First-principles data

| crystal | system | theory | remark | log10 of the equilibrium fractional coverage by the intact molecule at 250 °C, ignoring reactions |
|---|---|---|---|---|
| amorphous SiO2 with 4.1 OH per nm² | bis(ethylbenzene)molybdenum adsorbed on a full inhibitor layer of acetic acid (bound by AcOH + OH* → C2H3O2* + H2O; 3.4 per nm²), less one molecule per cell,, 1.45 nm² cell, gas at 10 Pa | transition-state theory on optB88-vdW//r²SCAN+rVV10 | not checked against measurements; a structure isn't fully relaxed; one patch of a glass that a learned potential made; the slab has a lower form; with estimated vibrations | -6.2 |
| β-Si3N4(0001) with 6.0 OH and 6.0 NH per nm² | tricarbonyl(1,3-cyclohexadiene)ruthenium adsorbed, 1.50 nm² cell, gas at 10 Pa | transition-state theory on ωB97M-V//r²SCAN+rVV10 | not checked against measurements; the slab has a lower form | -8.0 |
| bare W(110) | tetrakis(dimethylamido)hafnium adsorbed on a full inhibitor layer of CF3COOH (bound by CF3COOH → C2OF3* + O* + ½ H2; 3.4 per nm²), less one molecule per cell,, 1.48 nm² cell, gas at 10 Pa | transition-state theory on optB88-vdW//r²SCAN+rVV10 | not checked against measurements; the adsorbed precursor is ionized, so this holds only at about one per cell; with estimated vibrations | -0.3 |